La2PdCu (space group P4/mmm) by MS-PBEl → formation energy per atom -0.43 eV atom⁻¹
BaSrBiSbO6 (space group F-43m) by r²SCAN → formation energy per atom -2.24 eV atom⁻¹
Rb2CaBr2I2 (space group I4/mmm) by GGA-PBEsol → formation energy per atom -1.90 eV atom⁻¹
ZrRhP (space group Pnma) by HSE → formation energy per atom -1.55 eV atom⁻¹
CuHg2GaTe4 (space group I-4) by PBEsol+D3(BJ) (remark: doubtful: it includes the strain energy of another functional's geometry) → formation energy per atom -0.12 eV atom⁻¹
LaAg3Al2 (space group P6/mmm) by r2SCAN+rVV10 (remark: doubtful: it includes the strain energy of another functional's geometry) → formation energy per atom -0.28 eV atom⁻¹
Ga5AlN3P3 (space group P3m1) by PET-MAD-S 1.6 (machine-learned potential) → formation energy per atom -0.41 eV atom⁻¹
Ba2InSbP (space group P2_1/m) by HSE (remark: doubtful: it includes the strain energy of another functional's geometry) → formation energy per atom -0.93 eV atom⁻¹
Pt2NiAgCo8 (space group P2/m) by HSE (remark: doubtful: it includes the strain energy of another functional's geometry) → formation energy per atom -0.13 eV atom⁻¹
Hf3TaP4 (space group P3m1) by PET-OMAD-S (machine-learned potential) → formation energy per atom -1.21 eV atom⁻¹
PbMgZn2Te4 (space group P3m1) by PET-MAD-S 1.6 (machine-learned potential) → formation energy per atom -0.60 eV atom⁻¹
Y5O (space group R-3m) by GGA-PBEsol → formation energy per atom -0.95 eV atom⁻¹
Pt2PdSe6 (space group P-31m), P-31m order with 33% unlike pairs by optB88-vdW (remark: doubtful: it includes the strain energy of another functional's geometry) → formation energy per atom -0.31 eV atom⁻¹
CaPb2SnTe3S (space group Pm) by SCAN (remark: doubtful: it includes the strain energy of another functional's geometry) → formation energy per atom -0.74 eV atom⁻¹
Na4Ga3Ge (space group Pmm2) by PET-OMAD-S (machine-learned potential) → formation energy per atom -0.04 eV atom⁻¹
ScRhGaAl4 (space group P4/mmm) by GGA-PBEsol → formation energy per atom -0.64 eV atom⁻¹
NiPdCu4Zn6 (space group I4/mmm) by GGA-PBEsol → formation energy per atom -0.19 eV atom⁻¹
Y5Mo2Se12 (space group C2/m) by GGA-PBEsol → formation energy per atom -1.29 eV atom⁻¹
ordered PtS1.5Te0.5 (space group P3m1) by rev-vdW-DF2 → formation energy per atom -0.43 eV atom⁻¹
C46H44N6O2 (space group P-1) by rev-vdW-DF2 (remark: doubtful: it includes the strain energy of another functional's geometry) → formation energy per atom -0.03 eV atom⁻¹
Y2Au6Al (space group C2/m) by SCAN (remark: doubtful: it includes the strain energy of another functional's geometry) → formation energy per atom -0.87 eV atom⁻¹
SrCaLa4O8 (space group Amm2) by r²SCAN → formation energy per atom -3.46 eV atom⁻¹
MgSc2N (space group P6_3/mmc) by RPA@r2SCAN → formation energy per atom -0.99 eV atom⁻¹
Mg2Zn3S4Se (space group Imm2) by MS-B86bl (remark: doubtful: it includes the strain energy of another functional's geometry) → formation energy per atom -0.96 eV atom⁻¹
TiNi4In3 (space group I4/mmm) by BEEF-vdW → formation energy per atom -0.21 eV atom⁻¹
TiCo5Ge4 (space group P4/mmm) by GGA-PBEsol → formation energy per atom -0.21 eV atom⁻¹
TaRuCoAl (space group Pmmm) by MACE-MPA-0 (machine-learned potential) → formation energy per atom -0.50 eV atom⁻¹
HfPdNiAl (space group P-6m2) by GGA-PBEsol → formation energy per atom -0.73 eV atom⁻¹
PdHBr6 (space group C2/m) by vdW-DF → formation energy per atom -0.42 eV atom⁻¹
Sr2ZrRuO6 (space group Fm-3m) by GGA-PBEsol → formation energy per atom -2.63 eV atom⁻¹
AgHgCdSiS4 (space group I-4) by AM05 (remark: doubtful: it includes the strain energy of another functional's geometry) → formation energy per atom -0.27 eV atom⁻¹
Ba2SrHf3O9 (space group P4/mmm) by SCAN (remark: doubtful: it includes the strain energy of another functional's geometry) → formation energy per atom -3.76 eV atom⁻¹